DFT results

Q: What does r2SCAN give for Ca$_2$PdTiO$_6$ [#11] (remark: without LO-TO splitting)?
A: The highest Γ-point phonon frequency is 764 cm^-1.

Q: What does PBEsol, Reuss's bound at 300 K give for TbLuW$_2$C$_3$ [#8]?
A: The Reuss-averaged bulk modulus at 300 K (PBEsol) is 173 GPa.

Q: What does phonons alone in PBEsol, at 300 K give for Ti$_3$AlB$_4$ [#187]?
A: The electron mean free path at 300 K is 12.8 nm.

Task: estimate the r2SCAN result for ScGeAsS2 [Pmn21].
Answer: formation enthalpy -1.15 eV atom⁻¹